First-principles data

Task: estimate the PBEsol result for the (010) surface of Ti5TaCo6 in Cmmm (12.5 Å film).
Answer: vacuum work function 4.16 eV

Task: estimate the LDA result for a (100)-oriented ScMn4P2 surface in P4_2/mnm (13.5 Å thick layer) (remark: doubtful).
Answer: N(E) within ~0.2 eV of EF 0.894 states/eV per atom

Q: What does DD-r²SCANH give for V_Ge⁰ in AgRhGeS4 in Imma (28-atom host supercell) (remark: doubtful: the moment doesn't fit the electron count, so bands are partly filled on this k-mesh)?
A: The computed largest energy gap near the Fermi level is 0.447 eV, the computed electronic gap between occupied and empty levels is 0.000 eV, the total spin magnetic moment of the cell is 1.501 Bohr magnetons and the largest single-site spin moment (m_max) is 0.354 Bohr magnetons.

Q: What does PBEsol+DMFT give for SrFe2OSe2 in Pmmn (remark: not the ground state)?
A: The max. long-lived d moment (PM state) is 3.788 Bohr magnetons and the largest instantaneous d-shell moment m_inst is 3.821 Bohr magnetons.

Q: What does PBEsol give for a (11-20)-oriented LaCu2InO4 surface in P-3m1 (5.4 Å thick layer)?
A: The ionisation energy is 4.05 eV.

Task: estimate the PBEsol result for the (100) facet of potassium cuprate(III) in Cmcm (4.5 Å thick layer).
Answer: surface energy γ 0.21 J/m^2

Q: What does PBEsol give for Sr8S2Te5Se in Immm?
A: The me* is 0.34 m0.

Task: estimate the vdW-DF-cx result for Cl_O (site 1 of 6) in monoclinic barium iridate in C2/m (1 in every 18 substituted) (remark: doubtful: it includes the strain energy of another functional's geometry).
Answer: substitution energy 1.69 eV

Task: estimate the r2SCAN result for Sn_Al in ScInAlN3 in P2/m (1 in every 4 substituted).
Answer: substitution energy 3.77 eV

Q: What does r2SCAN give for Na2Li2SnO4 in P-1?
A: The atomic volume is 11.8 Å3/atom.

Q: What does r²SCAN+rVV10 give for a (010)-oriented NiIn2 surface in Fddd (9.4 Å thick layer)?
A: The surface energy γ is 1.03 J/m^2.

Task: estimate the HSE06 result for a (001)-oriented Sc6Ag5Sn surface in Immm (7.2 Å thick layer).
Answer: vacuum work function 3.69 eV

Task: estimate the HSE06 result for cadmium pyroborate in P-1.
Answer: computed largest energy gap near the Fermi level 4.373 eV and computed electronic gap between occupied and empty levels 4.373 eV

Q: What does r²SCAN+D3(BJ)-ATM give for Cl_B (site 2 of 4) in B3Si in Imma (1 in every 48 substituted)?
A: The substitution energy is 5.93 eV.

Q: What does HSE06+D3(BJ) give for ZrSnS3Se in Cm?
A: The ΔHf is -1.11 eV/atom.

Q: What does r2SCAN give for Mn_P in wurtzite-derived Mg2PN3 (1 in every 6 substituted)?
A: The unit cell dimension a is 9.731 Å, the lattice parameter b is 5.662 Å, the unit-cell edge length c is 4.744 Å, the mean dopant–neighbour distance over the 4 closest atoms is 1.770 Å and the relative change in volume per atom is 1.610 %.

Q: What does r²SCAN+D3(BJ) give for a 2D form of Pt2SSe3 in Pm (1-layer slab)?
A: The ΔHf is -0.35 eV/atom.

Q: What does optPBE-vdW give for potassium hexafluoroosmate(V) in R-3 (remark: doubtful: it includes the strain energy of another functional's geometry)?
A: The ΔHf is -2.27 eV/atom.

Task: estimate the MACE-MPA-0 (machine-learned potential) result for a (100)-oriented Ti4Al surface in Imma (4.4 Å thick layer).
Answer: surface energy γ 1.64 J/m^2

Q: What does r2SCAN give for a neutral Ca-on-Sb antisite (site 3 of 3) in Ca2TiPd3Sb4 in P-4m2 (30-atom cell)?
A: The N(E) within ~0.4 eV of EF is 0.407 states/eV per atom, the spin polarisation of the electronic states near the Fermi level is 32.47 %, the total spin magnetic moment of the cell is 4.224 Bohr magnetons and the largest single-site spin moment (m_max) is 1.344 Bohr magnetons.

Q: What does r²SCAN+rVV10 give for a (11-20)-oriented CoRhF6 surface in R-3 (9.9 Å thick layer)?
A: The net magnetization is 0.50 μ_B/atom.

Q: What does r2SCAN give for V_Si⁰ in Sr2MnSi2O7 in P-42_1m (48-atom host supercell)?
A: The total spin magnetic moment of the cell is 16 Bohr magnetons and the largest single-site spin moment (m_max) is 3.414 Bohr magnetons.

Task: estimate the TM result for Ag2In2STe2Se in C2 (remark: doubtful: this method may have relaxed the cell to another structure than the given one).
Answer: me* 0.11 m0

Q: What does r²SCAN+SOC give for the (110) surface of Pd3ZnIn2 in P4/mmm (11.2 Å film) (remark: doubtful)?
A: The N(E) within ~0.2 eV of EF is 0.381 states/eV per atom.